| Crystal | Symmetry | Functional | Remark | Result | experiment |
|---|---|---|---|---|---|
| TaTcIrGa | P42/mmc | r2SCAN | - | density 14.99 g/cm³; mean distance to the nearest neighbour 2.690 Å; lattice constant a 4.347 Å; lattice constant c 6.339 Å; mean distance from the Ga site to its 8 nearest neighbours 2.690 Å | - |
| MnCo₂Ni | P4/mmm | PBEsol | - | density 9.325 g/cm³; mean distance to the nearest neighbour 2.441 Å; lattice constant a 3.458 Å; lattice constant c 3.446 Å; mean distance from the Mn site to its 12 nearest neighbours 2.443 Å | - |
| LaBiGeN₂O₂ | P3m1 | PBEsol | - | density 6.508 g/cm³; mean distance to the nearest neighbour 2.065 Å; lattice constant a 3.922 Å; lattice constant c 9.203 Å; mean distance from the Bi site to its 7 nearest neighbours 2.479 Å | - |
| Au₆Mn₅ | Immm | r2SCAN | not the ground state | density 12.77 g/cm³; mean distance to the nearest neighbour 2.706 Å; lattice constant a 4.494 Å; lattice constant b 6.296 Å; lattice constant c 13.39 Å; mean distance from the Mn site to its first shell of neighbours 2.869 Å | - |
| ordered Be₂Hf₀.₂₅Ti₀.₇₅ | Fmmm | r2SCAN | - | density 4.620 g/cm³; mean distance to the nearest neighbour 2.277 Å; lattice constant a 5.905 Å; lattice constant b 7.459 Å; lattice constant c 12.87 Å; mean distance from the Ti site to its 12 nearest neighbours 2.596 Å | - |
| B2 FeRh | Pm3̄m | PBEsol | - | density 10.11 g/cm³; mean distance to the nearest neighbour 2.568 Å; lattice constant a 2.966 Å; mean distance from the Fe site to its first shell of neighbours 2.685 Å | a = 2.998 Å (cP2) |
| Sr₃Pb₂O₇ | Cmcm | r2SCAN | - | density 6.965 g/cm³; mean distance to the nearest neighbour 2.231 Å; lattice constant a 20.83 Å; lattice constant b 6.084 Å; lattice constant c 5.940 Å; mean distance from the Pb site to its 6 nearest neighbours 2.170 Å | - |
| Ni₂MnSb | P4/mmm | PBEsol | - | density 8.884 g/cm³; mean distance to the nearest neighbour 2.552 Å | - |